Computed values

Calculations on the reaction Hf(MeCp)2Me(OMe) → C14H19HfO* + H* (by C-H scission; Hf(MeCp)2Me(OMe) = methoxo(methyl)bis(methylcyclopentadienyl)hafnium) at a full inhibitor layer of pyridine (bound by pyridine → pyridine*; 2.5 per nm²), less one molecule per cell, on bare Ru(0001) (1.57 nm² cell, gas at 10 Pa) with transition-state theory on rev-vdW-DF2//r2SCAN+rVV10 (remark: not checked against measurements; an unconfirmed saddle; with estimated vibrations) yield an Arrhenius activation energy of the reaction from the adsorbed state at 250 °C of 0.27 eV, a base-10 logarithm of the unimolecular rate constant from the adsorbed state in s⁻¹ at 250 °C of 10.5, a log10 k$_{r}$ (reverse reaction, k$_{r}$ in s⁻¹) at 250 °C of 5.2 and a log10 γ (γ = reaction probability per collision) at 250 °C of 0.0. Calculations on the reaction HfCl4 → HfCl3* + Cl* at a full inhibitor layer of (dimethylamino)trimethylsilane (bound by SiMe3(NMe2) → SiC5H14N* + ½ H2; 2.0 per nm²) on bare Mo(110) surface (A = 1.54 nm², P = 10 Pa) with transition-state theory on rev-vdW-DF2//r2SCAN+rVV10 (remark: not checked against measurements; from a constrained structure, not a true saddle; other bonds change too; the inhibitors move aside, over an unknown barrier; the rate leaves out the wait in a deeper state, so may be far too fast; the top may be a constrained point on the way into the layer; with estimated vibrations) yield an Arrhenius activation energy of the reaction from the adsorbed state at 250 °C of 0.30 eV, a base-10 logarithm of the unimolecular rate constant from the adsorbed state in s⁻¹ at 250 °C of 9.1, a log10 k$_{r}$ (reverse reaction, k$_{r}$ in s⁻¹) at 250 °C of -1.7 and a log10 γ (γ = reaction probability per collision) at 250 °C of -4.8.